Simulation summary

We ran PBEsol on Sc2GaAlO6 (Cm) (+0.75% uniaxial strain along [100]) (remark: doubtful) and found that its hole effective mass (harmonic mean over directions) is 1.879 mₑ. When a sheet of CrBi2S2Te2 is calculated with LDA (VWN), the density of states within about 0.2 eV of the Fermi energy is 0.555 states/eV per atom, the spin polarization near the Fermi level is 99.84 % and the maximum site-projected spin moment is 3.545 μ_B. When Co3Cu (I4/mmm) (-0.8% biaxial strain in the (110) plane) is calculated with PET-OMat-S (machine-learned potential), the strain energy per atom is 1.493 meV/atom and the average of the two in-plane principal stresses (tension taken as positive) is -2.694 GPa. When B2NP (Cmm2) (at 1.5 GPa) is calculated with PBE+D3(BJ), the unit cell dimension a is 2.818 angstrom, the lattice constant b is 6.784 angstrom, the c is 5.018 angstrom, the D_calc is 2.306 g/cm3, the average nearest-neighbor distance is 1.556 angstrom and the minimum first-shell distance around P is 1.771 angstrom. When SiGe7 (Amm2) (+2% strain applied along the [010] axis) is calculated with PET-MAD-S 1.6 (machine-learned potential), the V/N is 22.8 Å³/atom. When Ta3WMo4N4 (P4mm) is calculated with PBE, the density of states within about 0.4 eV of the Fermi energy is 0.319 states/eV per atom. When CSi3 (P3m1) (biaxial ε_∥ = -0.5%, (0001) plane) is calculated with SevenNet-0 (machine-learned potential), the strain energy per atom is 0.240 meV/atom and the average of the two in-plane principal stresses (tension taken as positive) is -0.526 GPa. We ran LDA on BiFeO3 (R3c) (ε_biax = -1.5% in the (0001) plane, all other strains zero) (remark: not the ground state) and found that its density of states within about 0.2 eV of the Fermi energy is 0.631 states/eV per atom, its spin polarization near the Fermi level is -60.86 % and its maximum site-projected spin moment is 2.523 μ_B. In experiments on unstrained BiFeO3 (R3c), the ordered moment is 3.75 μB (for Fe). When Co3Pt4Sn4 (P3m1) is calculated with LDA, the density of states within about 0.4 eV of the Fermi energy is 0.829 states/eV per atom, the spin polarization near the Fermi level is -6.45 % and the maximum site-projected spin moment is 0.282 μ_B. We ran PBE0 on HfTiSn3S5Se5 (P3m1) (biaxial ε_∥ = -2.25%, (0001) plane) and found that its calculated energy band gap is 1.07 eV. When AgAl (P-6m2) (ε_biax = +1.6% in the (0001) plane, all other strains zero) is calculated with PW91, the density of states within about 0.2 eV of the Fermi energy is 0.276 states/eV per atom, the mean Fermi speed is 10.15 10⁵ m/s, the strain energy per atom is 5.000 meV/atom and the average of the two in-plane principal stresses (tension taken as positive) is 2.739 GPa. When ScInAlN3 (P3m1) (biaxial ε_∥ = -0.75%, (10-10) plane) is calculated with PBE, the calculated minimum vertical band gap is 2.274 eV. We ran PBEsol0 on InTaO4 (Cmmm) (at the lattice parameters of InVO4) and found that its calculated energy band gap is 5.01 eV. We ran PBE on a sheet of CrTaSe4 and found that its density of states within about 0.2 eV of the Fermi energy is 0.364 states/eV per atom, its spin polarization near the Fermi level is 9.23 % and its maximum site-projected spin moment is 2.394 μ_B. We ran r²SCAN+D3(BJ) on Ga2TeSe (R3m) and found that its V/N is 27.5 Å³/atom. We ran PBEsol on Rb2Ag8Te3Se3 (Pmm2) and found that its formation energy is -0.27 eV per atom. We ran PET-MAD-S 1.6 (machine-learned potential) on Ge4C (I-4m2) (remark: without LO-TO splitting) and found that its highest-frequency Γ mode without LO–TO splitting is 574 cm-1. When PTaO4 (Cmcm) (at the lattice parameters of PVO4) is calculated with r²SCAN+D3(BJ)-ATM, the density of states within about 0.4 eV of the Fermi energy is 0.447 states/eV per atom. When TiCo2Al (P4/mmm) (biaxial ε_∥ = +1%, (110) plane) is calculated with PBE, the strain perpendicular to the (110) plane is -0.772 %. When CaCdF4 (R-3m) is calculated with PBE (remark: doubtful), the hole effective mass (harmonic mean over directions) is 4.029 mₑ. When Mg4As2S (P4/mmm) is calculated with MACE-MPA-0 (machine-learned potential), the Hill shear modulus is 23.97 GPa, the polycrystalline Young's modulus (Hill) is 62.25 GPa, the elastic stiffness coefficient c11 is 90.55 GPa, the elastic stiffness coefficient c12 is 26.96 GPa, the elastic stiffness coefficient c13 is 26.01 GPa and the elastic stiffness coefficient c33 is 130.6 GPa. When BaCuHfO4 (I4mm) (at 8 GPa) is calculated with PBEsol, the unit cell dimension a is 3.730 angstrom, the D_calc is 8.399 g/cm3, the average nearest-neighbor distance is 2.052 angstrom and the average nearest-neighbor distance at the 4-coordinate Hf site is 2.079 angstrom. We ran PET-OMat-S (machine-learned potential) on Na2Cd3Te4 (P-43m) and found that its V/N is 35.6 Å³/atom. We ran PBE on Co2NiSi6 (Fmmm) and found that its unit cell dimension a is 5.367 angstrom, its lattice constant b is 5.369 angstrom, its c is 16.15 angstrom, its D_calc is 4.924 g/cm3 and its average nearest-neighbor distance is 2.314 angstrom.